HSE06 on r²SCAN geometries run on amorphous-phase In2O3, In atom (bonded to 6 O; 2.79 Å from the defect) at interstitial H (charge +1; as a hydroxyl; nearest metals In at 2.4 Å, In at 2.4 Å, In at 2.8 Å, In at 2.9 Å and In at 3.3 Å) (remark: such values missed their lab check, which had only other elements; a learned potential made the glass) finished: indium-115 quadrupolar coupling C_Q = -142 MHz
LAK on r²SCAN geometries run on InGaZnO4 in a low-density amorphous state at 5.53 g/cm³, In atom (bonded to 5 O; 3.81 Å from the defect) at interstitial H (charge -1; as H on metal; nearest metals Zn at 1.6 Å, Zn at 1.7 Å, Zn at 2.9 Å, Zn at 3.1 Å and In at 3.3 Å) (remark: such values missed their lab check, which had only other elements; a learned potential made the glass; usually not the lowest form at this charge) finished: indium-115 quadrupolar coupling C_Q = 268 MHz
r²SCAN run on amorphous indium gallium zinc oxide with an atomic ratio of In:Ga:Zn = 10:1:1, In atom (bonded to 6 O; 3.98 Å from the defect) at interstitial H (charge -1; as H on metal; nearest metals Zn at 1.8 Å, In at 2.0 Å, In at 2.1 Å, Zn at 3.2 Å and In at 3.3 Å) (remark: such values missed their lab check, which had only other elements; a learned potential made the glass; usually not the lowest form at this charge) finished: indium-115 quadrupolar coupling C_Q = 145 MHz, quadrupolar asymmetry = 0.62
LAK on r²SCAN geometries run on amorphous In-Zn oxide (In:Zn = 1:5), In atom (neighbours O at 2.16, 2.17, 2.17 and 2.23 Å; H at 1.76 Å; nearest metal Zn at 3.05 Å; 1.76 Å from the defect) at an O vacancy holding two H (charge +2; as one H on metal and a hydroxyl; the missing O was bonded to 3 In; nearest metals In at 2.1 Å, In at 2.2 Å, In at 2.9 Å, Zn at 3.5 Å and In at 3.6 Å) (remark: such values missed their lab check, which had only other elements; a learned potential made the glass) finished: indium-115 quadrupolar coupling C_Q = -208 MHz, quadrupolar asymmetry = 0.55
HSE06 on r²SCAN geometries run on amorphous indium gallium zinc oxide with an atomic ratio of In:Ga:Zn = 2:2:1, In atom (bonded to 6 O; 3.98 Å from the defect) at interstitial H (charge -1; as H on metal; nearest metals Zn at 1.6 Å, In at 2.0 Å, In at 3.3 Å, Ga at 3.4 Å and In at 3.6 Å) (remark: such values missed their lab check, which had only other elements; a learned potential made the glass; usually not the lowest form at this charge; includes a lasting rearrangement of the glass; the sign means little, as η is near 1) finished: indium-115 quadrupolar coupling C_Q = 156 MHz
HSE06 on r²SCAN geometries run on amorphous indium gallium zinc oxide with an atomic ratio of In:Ga:Zn = 3:1:2, In atom (bonded to 5 O; 2.81 Å from the defect) at interstitial H (charge -1; as a hydroxyl; nearest metals Zn at 2.3 Å, Ga at 2.4 Å, Zn at 2.7 Å, In at 2.8 Å and Ga at 2.8 Å) (remark: such values missed their lab check, which had only other elements; a learned potential made the glass; it may ionize in a larger cell; metals trap two of the electrons, and in HSE06 such forms are almost never as stable as charge +1; includes a lasting rearrangement of the glass) finished: indium-115 quadrupolar coupling C_Q = -174 MHz
HSE06 on r²SCAN geometries run on amorphous In-Ga-Zn oxide (In:Ga:Zn = 2:1:1), In atom (neighbours O at 2.08, 2.17, 2.23 and 2.24 Å; H at 1.87 Å; nearest metal Zn at 3.32 Å; 1.87 Å from the defect) at an O vacancy holding one H (charge +1; as H on metal; the missing O was bonded to 2 In and 1 Ga; nearest metals In at 2.1 Å, In at 2.4 Å, Zn at 2.6 Å, Ga at 2.7 Å and Zn at 3.1 Å) (remark: such values missed their lab check, which had only other elements; a learned potential made the glass) finished: indium-115 quadrupolar coupling C_Q = 381 MHz, quadrupolar asymmetry = 0.75
r²SCAN run on amorphous In-Ga-Zn oxide (In:Ga:Zn = 3:1:1), In atom (neighbours O at 2.06, 2.08, 2.14, 2.18 and 2.28 Å; nearest metal In at 3.22 Å; 2.65 Å from the defect) at interstitial H (charge +1; as a hydroxyl; nearest metals Ga at 2.5 Å, Zn at 2.6 Å, In at 2.7 Å, In at 2.9 Å and In at 3.1 Å) (remark: such values missed their lab check, which had only other elements; a learned potential made the glass) finished: indium-115 quadrupolar coupling C_Q = -283 MHz, quadrupolar asymmetry = 0.42